Computed values

Crystal, Case, Functional, Average bond length for the stretching mode [Å]
hydroxylated (101) face of α-cristobalite SiO2 with 4.9 OH nm⁻² present as single silanols, "band of the O-H stretch of hydrogen-bonded OH bonded to Si (2 modes per cell) at the reacting site before the step B-O-H* + HfCl4 → B-O-HfCl3* + HCl (earlier: BCl3 binds at O-H and loses Cl as HCl, then H2O replaces the grafted group's Cl with OH, releasing HCl (twice)), lateral cell size 1.6 nm²", rev-vdW-DF2, 0.983